DFT results

Q: What does GGA-PBEsol give for D019 Ti3In(10-10) (P6_3/mmc) (10.1 Å thick film)?
A: The work function φ is 4.21 eV.

Task: estimate the r²SCAN result for BaMgGaSn2(100) (I-4m2) (7.0 Å thick film).
Answer: work function φ 3.43 eV